crystal	case	functional	remark	result
H2O + SiF(OH)2(OSiF3) → SiF3(OH) + SiF(OH)3 (in water)	1 mol dm⁻³ in pure water, undissociated forms, no explicit solvent	ωB97M-V/SMD//B3LYP-D4	checked against only a few measurements	ΔG at 25 °C -4.3 kJ/mol; reaction energy (electronic, no ZPE or thermal corrections) 13.5 kJ/mol
H2O2 + GeF2(GeH3)2 → H2O + GeF2(GeH3)(OGeH3) (in water)	1 mol dm⁻³ in pure water, undissociated forms, no explicit solvent	PBE0-D3(BJ)/SMD//B3LYP-D4	checked against only a few measurements	ΔG at 25 °C -359.0 kJ/mol
HCl + SiH(OSiH3)3 → H2 + SiCl(OSiH3)3 (in water)	1 mol dm⁻³ in pure water, undissociated forms, no explicit solvent	r2SCAN-D4/SMD//B3LYP-D4	checked against only a few measurements	ΔG at 25 °C -82.1 kJ/mol
HF + GeH(SiH3)3 → GeF(SiH3)3 + H2 (in water)	1 mol dm⁻³ in pure water, undissociated forms, no explicit solvent	ωB97M-V/C-PCM//B3LYP-D4	checked against only a few measurements	ΔG at 25 °C -17.6 kJ/mol
H2O + GeH2(OH)(GeH3) → H2 + GeH(OH)2(GeH3) (in water)	1 mol dm⁻³ in pure water, undissociated forms, no explicit solvent	ωB97M-V/C-PCM//B3LYP-D4	checked against only a few measurements	ΔG at 25 °C -23.1 kJ/mol
H2O + GeCl2(OH)(OGeH3) → GeH3(OH) + GeCl2(OH)2 (in water)	1 mol dm⁻³ in pure water, undissociated forms, no explicit solvent	LC-ωPBE-D3(BJ)/SMD//B3LYP-D4	checked against only a few measurements	ΔG at 25 °C 1.0 kJ/mol
H2O2 + SiH3(GeH3) → H2O + SiH3(OGeH3) (in water)	1 mol dm⁻³ in pure water, undissociated forms, no explicit solvent	LC-ωPBE-D3(BJ)/SMD//B3LYP-D4	checked against only a few measurements	ΔG at 25 °C -420.4 kJ/mol
the aqueous reaction CH3C(O)OOH + H14OSi9 (SMILES O[Si]12[SiH2][SiH]3[SiH2][SiH]([SiH2][SiH]1[SiH2]3)[SiH2]2) → CH3COOH + H14O2Si9 (SMILES O[Si]12O[SiH2][SiH]3[SiH2][SiH]([SiH2][SiH]1[SiH2]3)[SiH2]2)	undissociated molecules at 1 mol/L in pure water, no explicit solvent	DLPNO-CCSD(T)/CBS//B3LYP-D4 plus ωB97M-V/SMD solvation	checked against only a few measurements	ΔG at 25 °C -514.2 kJ/mol
Br2 + S(GeH3)(GeH2OH) → SBr(GeH3) + GeH2Br(OH) (in water)	1 mol dm⁻³ in pure water, undissociated forms, no explicit solvent	ωB97M-V/C-PCM//B3LYP-D4	checked against only a few measurements	ΔG at 25 °C -68.7 kJ/mol
aqueous reaction H2O + [Si(OH)3(OB(OH)3)]⁻ → [B(OH)4]⁻ + Si(OH)4	1 mol dm⁻³ in pure water, undissociated forms, no explicit solvent	ωB97M-V/C-PCM//B3LYP-D4	checked against only a few measurements	ΔG at 25 °C 19.7 kJ/mol
aqueous reaction Si(OH)(NH2)2(N(SiH3)2) + H3PO4 → Si(OH)(NH2)2(OP(O)(OH)2) + SiH3(NHSiH3)	1 mol dm⁻³ in pure water, undissociated forms, no explicit solvent	ωB97M-V/SMD//B3LYP-D4	checked against only a few measurements	ΔG at 25 °C -62.6 kJ/mol; reaction energy (electronic, no ZPE or thermal corrections) -65.4 kJ/mol
SiF(OSiH3)3 + H2O2 → HF + Si(OOH)(OSiH3)3 (in water)	1 mol dm⁻³ in pure water, undissociated forms, no explicit solvent	ωB97M-V/C-PCM//B3LYP-D4	checked against only a few measurements	ΔG at 25 °C 54.0 kJ/mol